DFT results

compound & case & functional & remark & result \\
\hline
dissociation of adsorbed SiH4 into adsorbed SiH3 and H on O-precovered Ru(0001) (7.9 O atoms per nm²) & 1.02 nm² cell & rev-vdW-DF2 & not checked against measurements; it may split as it lands & reaction energy (each species adsorbed separately) -0.08 eV \\
*BH2F → *BH2 + *F over Mo(111) & - & optB88-vdW//rev-vdW-DF2 & not checked against measurements & reaction energy (each species adsorbed separately) -0.62 eV \\
SiF* decomposition to F* and Si* over the silicon-terminated (111) facet of C54 TiSi2 & - & rev-vdW-DF2 & not checked against measurements; the surface itself rearranges & reaction energy (each species adsorbed separately) 0.11 eV \\
CH3C(CH3)O + O → CH3C(CH2)O + OH reaction with all species adsorbed on Cu(111) & - & rev-vdW-DF2 & not checked against measurements & reaction energy (each species adsorbed separately) -0.28 eV \\
methylated amorphous SiO2 with 2.8 Si-CH3/nm² and 1.4 OH/nm² (model of SiOCH) & reaction Ru(chd)(CO)3 → Ru(chd)(CO)2* + CO (Ru(chd)(CO)3 = tricarbonyl(1,3-cyclohexadiene)ruthenium) at a full inhibitor layer of (dimethylamino)trimethylsilane (bound by SiMe3(NMe2) + H* → SiC3H9* + C2H7N; 0.7 per nm²), 1.45 nm² cell & optB88-vdW//r2SCAN+rVV10 & not checked against measurements; a product has no bond to the surface, and might desorb; one patch of a glass that a learned potential made; the slab may have a lower form & reaction energy (from the separated reactants to the adsorbed products) 0.79 eV; reaction energy (from the separated reactants to the separated products) 1.08 eV \\